YPt$_{2}$In(010) (space group P2$_{1}$/m), 10.9 Å thin film by PET-MAD-S 1.6 (machine-learned potential) => surface formation energy 1.4 J/m^2
VPdAu(110) (space group I4mm), 3.9 Å thin film by r2SCAN meta-GGA (remark: doubtful) => surface formation energy 1.5 J/m^2
RbZnP(11$\bar{2}$0) (space group P$\bar{6}$m2), 8.1 Å thin film by DFT-LDA (remark: doubtful: it includes the strain energy of another functional's geometry) => surface formation energy 0.5 J/m^2
K$_{5}$AuI$_{4}$(100) (space group I4/mmm), 9.8 Å thin film by r2SCAN meta-GGA => surface formation energy 0.2 J/m^2
Y2AgSe (space group Cmcm), (001) surface, 6.2 Å film by DFT-LDA (remark: doubtful: it includes the strain energy of another functional's geometry) => surface formation energy 1.3 J/m^2
KZnSb(11$\bar{2}$0) (space group P$\bar{6}$m2), 4.5 Å thin film by DFT-LDA => surface formation energy 0.6 J/m^2
CoAg2Al2 (space group I4mm), (100) surface, 11.8 Å film by r²SCAN+rVV10 (remark: doubtful: it includes the strain energy of another functional's geometry) => surface formation energy 1.6 J/m^2
LaPb(001) (space group I4$_{1}$/amd), 5.5 Å thin film by DFT (PBEsol) => surface formation energy 0.6 J/m^2
Rb$_{2}$AgNbS$_{4}$(010) (space group Fddd), 6.8 Å thin film by rev-vdW-DF2 (remark: doubtful: it includes the strain energy of another functional's geometry) => surface formation energy 0.3 J/m^2
Ir$_{3}$Ni(110) (space group P4/mmm), 3.8 Å thin film by HSE06 hybrid DFT (remark: doubtful: it includes the strain energy of another functional's geometry) => surface formation energy 3.2 J/m^2
Ga$_{2}$AsSb(001) (space group P2$_{1}$), 10.9 Å thin film by PET-OMAD-S (machine-learned potential) (remark: doubtful) => surface formation energy 0.4 J/m^2
VW$_{5}$Mo$_{6}$(001) (space group Immm), 19.9 Å thin film by DFT (PBEsol) => surface formation energy 3.3 J/m^2
HfMoN(100) (space group P4/nmm), 9.5 Å thin film by DFT (PBEsol) => surface formation energy 3.3 J/m^2
Sc$_{2}$Ir$_{3}$Zn(11$\bar{2}$0) (space group P$\bar{3}$m1), 13.3 Å thin film by r²SCAN+SOC => surface formation energy 2.1 J/m^2
Zr2Ni3CuGa2 (space group P3m1), (11-20) surface, 6.1 Å film by r²SCAN+rVV10 (remark: doubtful: it includes the strain energy of another functional's geometry) => surface formation energy 2.3 J/m^2
MgAg8In2 (space group C2/m), (100) surface, 21.5 Å film by DFT (PBEsol) => surface formation energy 1.0 J/m^2
Ti$_{3}$Bi(101) (space group I4/mcm), 11.8 Å thin film by HSE06 hybrid DFT (remark: doubtful: it includes the strain energy of another functional's geometry) => surface formation energy 1.4 J/m^2
LaNiIn(10$\bar{1}$0) (space group P$\bar{6}$2m), 19.2 Å thin film by DFT (PBEsol) => surface formation energy 1.2 J/m^2
Ba$_{2}$Zn$_{2}$SiSn(11$\bar{2}$0) (space group P$\bar{6}$m2), 4.5 Å thin film by r2SCAN meta-GGA => surface formation energy 0.7 J/m^2
SrVZnF6 (space group P312), (11-20) surface, 8.1 Å film by HISS (remark: doubtful: it includes the strain energy of another functional's geometry) => surface formation energy 0.6 J/m^2
Ga5NAs4 (space group Imm2), (100) surface, 7.7 Å film by DFT (PBEsol) => surface formation energy 0.6 J/m^2
Al2GeTe (space group I-42d), (110) surface, 19.0 Å film by r2SCAN meta-GGA => surface formation energy 0.7 J/m^2
Ti$_{6}$InSb$_{2}$(10$\bar{1}$0) (space group P$\bar{6}$2m), 12.5 Å thin film by r2SCAN meta-GGA => surface formation energy 1.7 J/m^2
Y$_{2}$VAsO$_{8}$(100) (space group I$\bar{4}$m2), 10.6 Å thin film by r2SCAN meta-GGA => surface formation energy 0.7 J/m^2
Cd$_{4}$SnS$_{5}$(110) (space group I4/mmm), 10.9 Å thin film by DFT (PBEsol) => surface formation energy 0.3 J/m^2
CaRhGeSi$_{2}$(100) (space group I4mm), 6.2 Å thin film by HSE06 hybrid DFT (remark: doubtful: it includes the strain energy of another functional's geometry) => surface formation energy 1.0 J/m^2
Ti$_{3}$Nb$_{2}$Ru$_{5}$(110) (space group P4/mmm), 8.7 Å thin film by HSE06 hybrid DFT (remark: doubtful: it includes the strain energy of another functional's geometry) => surface formation energy 2.6 J/m^2
Y$_{2}$Pd$_{2}$Ga(101) (space group P4/mbm), 11.5 Å thin film by PET-OMAD-S (machine-learned potential) => surface formation energy 1.2 J/m^2
Y$_{4}$Al$_{2}$O(100) (space group I4/mmm), 11.4 Å thin film by HSE06 hybrid DFT (remark: doubtful: it includes the strain energy of another functional's geometry) => surface formation energy 1.2 J/m^2
Ta$_{2}$NbVN$_{4}$(11$\bar{2}$0) (space group P$\bar{6}$m2), 5.8 Å thin film by DFT (PBEsol) (remark: doubtful) => surface formation energy 3.2 J/m^2
RbLi2AcBi2 (space group P-3m1, #164), (11-20)-oriented surface, 9.8 Å thick film by r2SCAN meta-GGA => surface formation energy 0.5 J/m^2
Mg$_{3}$BN$_{3}$(0001) (space group P6$_{3}$/m), 4.5 Å thin film by PET-OMat-S (machine-learned potential) => surface formation energy 0.6 J/m^2